First-principles data

- 4H-SiC, boron atom occupying a silicon lattice site paired with a gallium atom occupying a silicon lattice site, 4H polytype, charge -1, spin 1/2, on the hexagonal site of Si and the hexagonal site of Si, about C1 symmetry, nucleus: C with 3 Si at 1.85 to 1.87 Å and 1 Ga at 1.98 Å, 3.29 Å from the atom with the most spin: r2SCAN on HSE06 geometries (remark: in a test radical the isotropic part was over 25% off the all-electron value) isotropic ¹³C hyperfine coupling a 10.1 MHz, axial ¹³C hyperfine coupling b (A∥ = a + 2b) 7.02 MHz
- C (Fd3̄m), substitutional cobalt, charge -1, spin 1, about C3v symmetry, nucleus: C with 3 C at 1.49 to 1.52 Å and 1 Co at 1.76 Å, 1.76 Å from the atom with the most spin, mean of 3 alike: PBEsol on HSE06 geometries isotropic ¹³C hyperfine coupling a 2.33 MHz, axial ¹³C hyperfine coupling b (A∥ = a + 2b) 10.5 MHz, net spin on the atom (in its Voronoi cell) 0.170 electrons